{"compound": "LaHF", "space_group": "F-43m", "system": "12 GPa", "method": "DFT (LDA)", "remark": "doubtful; without LO-TO splitting", "highest-frequency Γ mode without LO–TO splitting [cm-1]": 1015}
{"compound": "stannite ZnCu2GeTe4", "system": "(001) plane strained biaxially by +1.6%", "method": "PBE+D3(BJ)", "remark": "doubtful", "DOS within ~0.2 eV of EF [states/eV per atom]": 0.111}
{"compound": "FeCr2BiO6", "space_group": "R3", "method": "PBE+U", "heat of formation [eV/atom]": -1.96}
{"compound": "Al5Cu2Ni2Ir", "space_group": "Cm", "system": "(001) plane strained biaxially by +1%", "method": "DFT (PBE)", "DOS within ~0.2 eV of EF [states/eV per atom]": 0.368, "energy relative to the unstrained structure [meV per atom]": 2.222, "mean in-plane stress (negative in compression) [GPa]": 2.571}